1. GaInZnO4 (R3m), P(Zn) center, ordered host, 1×10²⁰ defects per cm³ in charge state +3, excluding free-carrier scattering: PBEsol (partly with r²SCAN force constants) + T-matrix and Boltzmann transport (remark: the same calculation in r2SCAN missed its lab check on dopants that give free carriers; the defect's scattering is probably a little low; the real, disordered material conducts heat much less well) mean phonon-defect scattering rate (0.5 THz) 0.084 ns⁻¹, mean phonon-defect scattering rate (1 THz) 1.7 ns⁻¹